Simulation summary

## BaTiO3 (Amm2), +3.38% shear strain between [100] and [001]
B3PW91 results
calculated band gap Eg: 4.19 eV
measured: unstrained BaTiO3 (perovskite, P4mm): band gap = 3.3 eV (approximate)

## Mg3RhCd2 (P4/mmm)
optPBE-vdW results
calculated band gap Eg: 0.00 eV

## Mg2ZnO3 (Immm), +1.6% uniaxial strain along [001]
HSE06 results
calculated band gap Eg: 4.62 eV

## LuFCl2 (C2/c)
DD-r²SCANH results
calculated band gap Eg: 7.97 eV

## MgSn2HgSe4 (P2/m)
HSE06 results
calculated band gap Eg: 0.00 eV

## Ra2SrWO6 (C2/m)
rev-vdW-DF2 results
calculated band gap Eg: 2.80 eV

## RbBiSTe (R3m), on the lattice of CsBiSTe
GW (G0W0 from r²SCAN) results
calculated band gap Eg: 2.15 eV

## CdZn2S3 (I-4m2), +2.25% biaxial strain in the (001) plane, other dimensions held
SCAN results
calculated band gap Eg: 1.94 eV

## Zr2AlC MAX phase (P63/mmc)
HISS results
calculated band gap Eg: 0.00 eV

## CuZnIn2 (P63/mmc)
HSEsol results
calculated band gap Eg: 0.00 eV

## zinc-blende BeS (F-43m), +3% biaxial strain in the (001) plane, other dimensions held
DD-r²SCANH results
calculated band gap Eg: 4.59 eV
measured: unstrained BeS (F-43m): band gap = 5.5 eV

## Ti5TaIr2 (P-4m2)
HSE06 results
calculated band gap Eg: 0.00 eV